cubic boron arsenide, chlorine in an interstitial position (Clᵢ), +1 charge state, 1 × 10²⁰ defects per cm³, excluding phonon scattering by free carriers by PBEsol (partly with r2SCAN force constants) + T-matrix and Boltzmann transport (remark: the same calculation in r2SCAN missed its lab check on dopants that give free carriers; from a small supercell, whose images affect the defect strongly; rough, as an atom is too loosely held to be harmonic) => mean defect scattering rate of 1.5 THz phonons 7.9 ns⁻¹, mean defect scattering rate of 2 THz phonons 8.0 ns⁻¹, mean defect scattering rate of 3 THz phonons 8.1 ns⁻¹, mean defect scattering rate of 4 THz phonons 67 ns⁻¹, mean defect scattering rate of 6 THz phonons 65 ns⁻¹, mean defect scattering rate of 8 THz phonons 64 ns⁻¹